Computed values

1. orthorhombic molybdenum mononitride (MoN) [Pnma, #62], interstitial Br diffusion, at rest Br takes a site of N and pushes that atom out, in the fastest direction, along [010], under 1 bar each of HBr and H2, as if the solution stayed dilute and no compound formed: r²SCAN + harmonic transition-state theory (remark: not checked against measurements; the defect's cell may have distorted, which slightly raises its energy; the small cell strains the interstitial, raising its energy; the small cell strains the saddle, raising its energy; the barrier along one axis is at rougher settings; one hop wasn't confirmed by a DFT saddle, so a barrier may be higher; a lower path may have been missed) log₁₀[Φ/(atoms m⁻¹ s⁻¹)] at 100 °C -163.8, log₁₀[Φ/(atoms m⁻¹ s⁻¹)] at 400 °C -83.6, log₁₀[Φ/(atoms m⁻¹ s⁻¹)] at 800 °C -46.4
2. hexagonal niobium disilicide (NbSi2) [P6222, #180], interstitial P diffusion, on the way P takes a site of Si and pushes that atom out, in the fastest direction, along [001], under 1 bar of P2, as if the solution stayed dilute and no compound formed: PBEsol + harmonic transition-state theory on rescaled r²SCAN geometries and vibrations (remark: not checked against measurements; one saddle of the network is mostly a move of host atoms, with an assumed prefactor) log₁₀[Φ/(atoms m⁻¹ s⁻¹)] at 100 °C -16.7, log₁₀[Φ/(atoms m⁻¹ s⁻¹)] at 400 °C -1.7, log₁₀[Φ/(atoms m⁻¹ s⁻¹)] at 800 °C 5.4
3. TaSi2 [P6222], H migration by the interstitial mechanism, no tunneling, in the fastest direction, along [001], under 1 bar of H2, as if the solution stayed dilute and no compound formed: RPBE + harmonic transition-state theory on rescaled r²SCAN geometries and vibrations (remark: not checked against measurements) log₁₀[Φ/(atoms m⁻¹ s⁻¹)] at 100 °C -2.0, log₁₀[Φ/(atoms m⁻¹ s⁻¹)] at 400 °C 7.6, log₁₀[Φ/(atoms m⁻¹ s⁻¹)] at 800 °C 12.1
4. cubic zirconium nitride (ZrN) [Fm-3m, #225], interstitial S diffusion, at rest S takes a site of N and pushes that atom out, under 1 bar of S2, as if the solution stayed dilute and no compound formed: PBEsol + harmonic transition-state theory on rescaled r²SCAN geometries and vibrations (remark: not checked against measurements; the lowest interstitial has a host atom off its site, which may take a high barrier to reach; in the undisturbed crystal it would dissolve less, bind to vacancies much more strongly and perhaps move faster; the small cell strains the interstitial, raising its energy; the small cell strains the saddle, raising its energy; a lower path may have been missed) log₁₀[Φ/(atoms m⁻¹ s⁻¹)] at 100 °C -90.0, log₁₀[Φ/(atoms m⁻¹ s⁻¹)] at 400 °C -42.2, log₁₀[Φ/(atoms m⁻¹ s⁻¹)] at 800 °C -20.0
5. TiSi2 [Cmcm], P migration by the interstitial mechanism, at rest P takes a site of Si and pushes that atom out, in the fastest direction, along [001], under 1 bar each of PH3 and H2, as if the solution stayed dilute and no compound formed: r²SCAN+rVV10 + harmonic transition-state theory on rescaled r²SCAN geometries and vibrations (remark: not checked against measurements; the lowest interstitial has a host atom off its site, which may take a high barrier to reach; in the undisturbed crystal it would dissolve less, bind to vacancies more strongly and perhaps move faster; one saddle of the network is mostly a move of host atoms, with an assumed prefactor; a lower path may have been missed; reaching this path from the most stable site may cost more) log₁₀[Φ/(atoms m⁻¹ s⁻¹)] at 100 °C -46.7, log₁₀[Φ/(atoms m⁻¹ s⁻¹)] at 400 °C -15.8, log₁₀[Φ/(atoms m⁻¹ s⁻¹)] at 800 °C -1.4
6. tetragonal titanium aluminide (TiAl) [P4/mmm, #123], interstitial Ar diffusion, in the fastest direction, within the (001) plane, under 1 bar of Ar, as if the solution stayed dilute and no compound formed: r²SCAN+rVV10 + harmonic transition-state theory on rescaled r²SCAN geometries and vibrations (remark: not checked against measurements; run without spin, though r2SCAN would give the crystal moments; reaching this path from the most stable site may cost more) log₁₀[Φ/(atoms m⁻¹ s⁻¹)] at 100 °C -114.1, log₁₀[Φ/(atoms m⁻¹ s⁻¹)] at 400 °C -56.3, log₁₀[Φ/(atoms m⁻¹ s⁻¹)] at 800 °C -29.4
7. W2C [P-31m], F migration by the interstitial mechanism, in the fastest direction, within the (001) plane, under 1 bar of F2, as if the solution stayed dilute and no compound formed: RPBE + harmonic transition-state theory on rescaled r²SCAN geometries and vibrations (remark: not checked against measurements; reaching this path from the most stable site may cost more) log₁₀[Φ/(atoms m⁻¹ s⁻¹)] at 100 °C -6.4, log₁₀[Φ/(atoms m⁻¹ s⁻¹)] at 400 °C 4.5, log₁₀[Φ/(atoms m⁻¹ s⁻¹)] at 800 °C 9.6
8. MoP [P-6m2], Cl migration by the interstitial mechanism, on the way Cl takes a site of P and pushes that atom out, in the fastest direction, along [001], under 1 bar of Cl2, as if the solution stayed dilute and no compound formed: PBEsol + harmonic transition-state theory on rescaled r²SCAN geometries and vibrations (remark: not checked against measurements; the small cell strains the saddle, raising its energy; one saddle of the network is mostly a move of host atoms, with an assumed prefactor; reaching this path from the most stable site may cost more) log₁₀[Φ/(atoms m⁻¹ s⁻¹)] at 100 °C -101.3, log₁₀[Φ/(atoms m⁻¹ s⁻¹)] at 400 °C -48.1, log₁₀[Φ/(atoms m⁻¹ s⁻¹)] at 800 °C -23.4